Calculated properties

crystal	system	method	remark	result
(110) face of rutile TiO2 without adsorbates	etch step NF3(g) → 2 F (each on 1 Ti) + NF (on 1 O), with the surface's Ti-O parted (NF3 breaking its N-F bond), surface unit cell of 1.15 nm²	transition-state theory on HSE06-D3(BJ)//r2SCAN+rVV10	not checked against measurements; sensitive to the slab's thickness	log10 of the reaction rate per free site (s⁻¹) from the gas at 1 Torr and 25 °C -9.5; log10 of the reaction rate per free site (s⁻¹) from the gas at 1 Torr and 250 °C -4.7; log10 of the reaction rate per free site (s⁻¹) from the gas at 1 Torr and 600 °C -1.9; log10 of the rate constant (s⁻¹) from the adsorbed state at 25 °C -4.1; log10 of the rate constant (s⁻¹) from the adsorbed state at 250 °C 3.0; log10 of the rate constant (s⁻¹) from the adsorbed state at 600 °C 6.9
amorphous InGaZnO4 surface model (OH coverage = 6.9 nm⁻²)	band of the umbrella of CH3 bonded to C (one mode per cell) at the reacting site before the step O-H* + O-ZnEt* → (O)2Zn* + C2H6 (earlier: ZnEt2 binds at O-H and loses Et as C2H6), 1.2 nm² supercell	PBEsol	not checked against measurements; one small patch, and a learned potential made the glass	IR intensity per cell from the dynamic dipole normal to the surface 2.0 km/mol
the gas-phase ligand exchange SnCl2 + SiH(CH3)3 → SnHCl + SiCl(CH3)3	-	PBE0-D3(BJ)//ωB97X-D3(BJ)	not checked against measurements	activation enthalpy at 298 K relative to the separated reactants on the singlet surface 49.9 kJ/mol
bond scission in HCO* yielding CH* + O* on Si-terminated HfSi(210) (axes chosen so that b < c < a)	-	rev-vdW-DF2	this method missed its lab check	activation energy (Ea) relative to the adsorbed reactant state 0.66 eV